{"formula": "cubic Bi₃Ga₅O₁₂", "sg": "No. 230", "xc": "r2SCAN meta-GGA", "stiffness matrix element C11 [GPa]": 262, "stiffness matrix element C12 [GPa]": 113, "stiffness matrix element C44 [GPa]": 69.9}